Calculated properties

formula  space group  system  measured  functional  remark  surface energy γ [J/m^2]
ordered Sc0.5Al0.5N(110)  P4/mmm, No. 123  thickness t = 8.7 Å  -  PET-OMAD-S (machine-learned potential)  -  1.16
ordered Sr0.5Ca0.5Te(110)  P4/mmm, No. 123  thickness t = 9.7 Å  -  LAK  doubtful: it includes the strain energy of another functional's geometry  0.32
C49 titanium disilicide(001)  -  thickness t = 12.5 Å  -  PBE  -  1.54
Cu3In2AlO6  C2/m  (100) surface, 15.2 Å film  -  MACE-MPA-0+D3(BJ) (machine-learned potential)  -  1.50
sphalerite-type cadmium telluride(110)  -  thickness t = 18.4 Å  -  r2SCAN  doubtful: it includes the strain energy of another functional's geometry  0.27
IrPtSi2(010)  P2_1/m, No. 11  thickness t = 5.3 Å  -  PBEsol  -  2.12
ordered Ga0.2Al0.8Sb(100)  Imm2, No. 44  thickness t = 4.4 Å  -  SCAN  doubtful: it includes the strain energy of another functional's geometry  0.56
B20 manganese monosilicide(001)  P2_13, No. 198  thickness t = 9.0 Å  -  PBEsol  -  2.46
ordered NiGe0.5Si0.5(010)  Pmc2_1, No. 26  thickness t = 5.6 Å  -  PBEsol  -  2.21
zinc blende gallium antimonide(110)  -  thickness t = 11.0 Å  -  SCAN  doubtful: it includes the strain energy of another functional's geometry  0.60
dhcp palladium(10-10)  -  thickness t = 9.5 Å  Pd (fcc, Fm-3m): mean surface energy 2.1 J/m²  PBE  doubtful: it includes the strain energy of another functional's geometry  1.41
HgZnSeTe  P3m1  (11-20) surface, 6.4 Å film  -  r²SCAN+D4  doubtful: it includes the strain energy of another functional's geometry  0.21
Cu3Sn(0001)  P6_3/mmc, No. 194  thickness t = 8.5 Å  -  WC  doubtful: it includes the strain energy of another functional's geometry  1.12
TiGeSi(001)  C2/c, No. 15  thickness t = 6.5 Å  -  r2SCAN  doubtful: it includes the strain energy of another functional's geometry  1.80
CdO (cadmium oxide)  Fm-3m, No. 225  (110) surface, thickness t = 10.0 Å  CdO (Fm-3m): mean surface energy 0.5 J/m² (rough surface enthalpy from heat of dissolution of powder, heat of solution calorimetry)  PBE+D3  -  1.47
Sr2OS(11-20)  R-3m, No. 166  thickness t = 5.9 Å  -  PBEsol  doubtful: it includes the strain energy of another functional's geometry  0.89
elpasolite Rb2NaCoF6(110)  -  thickness t = 6.1 Å  -  revPBE  doubtful: the cell isn't fully relaxed  0.36
ordered Sn0.5Si0.5O2(010)  Cmmm, No. 65  thickness t = 12.9 Å  -  PBEsol  -  1.24
IrCu2Al3  Cmmm  (010) surface, 18.8 Å film  -  PET-OMat-S (machine-learned potential)  -  1.11
ω-titanium(10-10)  -  thickness t = 18.5 Å  Ti (phase not stated): mean surface energy 1.69 J/m² (solid-vapor, at the melting point)  PBEsol  doubtful: it includes the strain energy of another functional's geometry  2.55
Lu (lutetium)  P6_3/mmc, No. 194  (0001) surface, thickness t = 21.9 Å  -  PET-OMAD-S (machine-learned potential)  -  1.20
ordered W0.5Mo0.5GeSi(010)  Amm2, No. 38  thickness t = 9.3 Å  -  MACE-MPA-0 (machine-learned potential)  -  1.58
ordered PbSe0.5Te0.5(11-20)  R-3m, No. 166  thickness t = 6.8 Å  -  r2SCAN  doubtful: it includes the strain energy of another functional's geometry  0.54
ordered MgS0.5Se0.5(11-20)  R-3m, No. 166  thickness t = 9.4 Å  -  PBEsol  -  0.92